Simulation summary

With PET-OMat-S (machine-learned potential), we obtain for α-gallium(III) nitride (-2% biaxial strain parallel to (0001)) an energy relative to the unstrained cell of 12.40 meV/atom and a mean in-plane stress, positive in tension of -8.669 GPa.

Calculations on zinc metavanadate in C2 (+2.25% biaxial strain parallel to (001)) with GGA-PBE (remark: doubtful: it includes the strain energy of another functional's geometry) yield an energy relative to the unstrained cell of -2.544 meV/atom.

Calculations on lithium metathiogermanate in Cc (shear strain of +3.38% between the [001] and [010] directions) with PBE+D3(BJ) (remark: doubtful: it includes the strain energy of another functional's geometry) yield an energy relative to the unstrained cell of 1.638 meV/atom.

Calculations on RuCo2NiSi8 in Cm (+6.75% shear strain between [001] and [010]) with SevenNet-0 (machine-learned potential) (remark: doubtful: it relaxed to a cell whose proportions differ from the given one's by over 8%) yield an energy relative to the unstrained cell of 4.347 meV/atom and a shear stress of 1.706 GPa.

Calculations on ordered WSe₀.₂₅S₁.₇₅ in Cm (-2.4% biaxial strain parallel to (100)) with PET-OMat-S+D3(BJ) (machine-learned potential) yield an energy relative to the unstrained cell of 17.95 meV/atom and a mean in-plane stress, positive in tension of -6.992 GPa.

Calculations on BST50 in P4/mmm (uniaxial strain ∥ [001]: +3%) with GGA-PBEsol yield an energy relative to the unstrained cell of 8.321 meV/atom and a uniaxial stress, positive in tension of 7.182 GPa.

With GFN1-xTB (tight binding), we obtain for Al₂AsGa₂P₃ in Pm (uniaxial strain ∥ [100]: -0.8%) an energy relative to the unstrained cell of 0.550 meV/atom and a uniaxial stress, positive in tension of -1.025 GPa.

With rigid-ion Morse (force field), we obtain for Ba2SnTiO6 in P4mm (+3% shear strain between [001] and [100]) (remark: doubtful) an energy relative to the unstrained cell of 4.211 meV/atom and a shear stress of 3.353 GPa.

Calculations on O₆SnSr₂Ti in P4/mmm (shear strain of +4.5% between the [110] and [001] directions) with rigid-ion Morse (force field) yield an energy relative to the unstrained cell of 8.410 meV/atom and a shear stress of 4.707 GPa.

With CHGNet 0.3.0 (machine-learned potential), we obtain for Cd₅S₆Zn in P3m1 ((0001) biaxial strain, ε∥ = +1%, ε⊥ = 0) an energy relative to the unstrained cell of 1.601 meV/atom and a mean in-plane stress, positive in tension of 0.991 GPa.

Calculations on GaO₃Sc in R3c (-1% biaxial strain parallel to (0001)) with PET-MAD-S 1.6+D3(BJ) (machine-learned potential) yield an energy relative to the unstrained cell of 2.717 meV/atom and a mean in-plane stress, positive in tension of -4.177 GPa.

With DFT-LDA, we obtain for LaAgO2 in R-3m (+2% uniaxial strain along [0001], other dimensions held) an energy relative to the unstrained cell of 4.746 meV/atom and a uniaxial stress, positive in tension of 4.007 GPa.

Calculations on TaNb in P4/nmm (-3% biaxial strain in the (001) plane) with PET-OMAD-S (machine-learned potential) yield an energy relative to the unstrained cell of 16.47 meV/atom and a mean in-plane stress, positive in tension of -5.886 GPa.

With GGA-PBE, we obtain for La₂NP in R3̄m ((0001) biaxial strain, ε∥ = +1%, ε⊥ = 0) an energy relative to the unstrained cell of 2.864 meV/atom and a mean in-plane stress, positive in tension of 2.003 GPa.

Calculations on C₃CrMoTa in P3m1 (+2% biaxial strain parallel to (0001)) with MACE-MPA-0 (machine-learned potential) yield an energy relative to the unstrained cell of 12.88 meV/atom and a mean in-plane stress, positive in tension of 9.952 GPa.

Calculations on Si4C3Ge in Cm (-3% uniaxial strain along [100]) with GGA-PBEsol (remark: doubtful) yield an energy relative to the unstrained cell of 10.49 meV/atom.

Calculations on In2GaAlN4 in I-4 (+1.5% shear strain between [100] and [001]) with SevenNet-0 (machine-learned potential) yield an energy relative to the unstrained cell of 1.021 meV/atom and a shear stress of 1.625 GPa.

Calculations on ordered In₀.₅Ga₀.₅Se in P6₃mc (-0.5% biaxial strain parallel to (0001)) with rev-vdW-DF2 yield an energy relative to the unstrained cell of 0.440 meV/atom and a mean in-plane stress, positive in tension of -0.450 GPa.

With EAM (force field), we obtain for CoFe₆Pt in P4/mmm (-3.6% strain along the [110] axis, no transverse cell relaxation) an energy relative to the unstrained cell of 13.17 meV/atom and a uniaxial stress, positive in tension of -10.28 GPa.

Calculations on zinc-blende indium(III) antimonide in F4̄3m (uniaxial strain ∥ [110]: +2%) with WC yield an energy relative to the unstrained cell of 1.991 meV/atom and a uniaxial stress, positive in tension of 1.090 GPa.

Calculations on NbO₈TaY₂ in C2 ((010) biaxial strain, ε∥ = +2.4%, ε⊥ = 0) with SevenNet-l3i5 (machine-learned potential) yield an energy relative to the unstrained cell of 15.48 meV/atom and a mean in-plane stress, positive in tension of 7.606 GPa.

Calculations on ordered Mo₀.₅W₀.₅S₂ in P6̄m2 (+2% biaxial strain parallel to (0001)) with GFN1-xTB (tight binding) (remark: doubtful: it relaxed to a cell whose proportions differ from the given one's by over 8%) yield an energy relative to the unstrained cell of 8.872 meV/atom and a mean in-plane stress, positive in tension of 3.979 GPa.

With PET-OMat-S (machine-learned potential), we obtain for F₁₂LiNaSb₂ in R3̄m ((101̄0) biaxial strain, ε∥ = +1.6%, ε⊥ = 0) an energy relative to the unstrained cell of 1.513 meV/atom and a mean in-plane stress, positive in tension of 0.833 GPa.

With EAM (force field), we obtain for Ag₂CoCu in P2/m (+0.8% biaxial strain parallel to (010)) an energy relative to the unstrained cell of 1.239 meV/atom and a mean in-plane stress, positive in tension of 1.698 GPa.